orthorhombic Cu5Mg8Y5 (#51); r²SCAN (remark: metallic, and in good metals electrons carry most of the heat); ratio of bulk to shear moduli (K/G) 2.30; v_l 4.73 km/s; transverse elastic wave velocity v_t 2.48 km/s; mean sound velocity v_m 2.77 km/s; Debye temp. 296 K; minimum lattice thermal conductivity 0.70 W/(m·K)
WFeGe (F-43m); r²SCAN; ratio of bulk to shear moduli (K/G) 1.97; v_l 5.76 km/s; transverse elastic wave velocity v_t 3.16 km/s; mean sound velocity v_m 3.53 km/s; Debye temp. 430 K; minimum lattice thermal conductivity 1.1 W/(m·K)
LaY2As3 (P-3m1); r2SCAN+rVV10 (remark: metallic, and in good metals electrons carry most of the heat); ratio of bulk to shear moduli (K/G) 1.51; v_l 5.09 km/s; transverse elastic wave velocity v_t 3.02 km/s; mean sound velocity v_m 3.34 km/s; Debye temp. 335 K; minimum lattice thermal conductivity 0.70 W/(m·K)
Ca2MgPd4Sb3 (P-4m2); r²SCAN (remark: metallic, and in good metals electrons carry most of the heat); ratio of bulk to shear moduli (K/G) 4.51; v_l 3.97 km/s; transverse elastic wave velocity v_t 1.64 km/s; mean sound velocity v_m 1.86 km/s; Debye temp. 198 K; minimum lattice thermal conductivity 0.52 W/(m·K)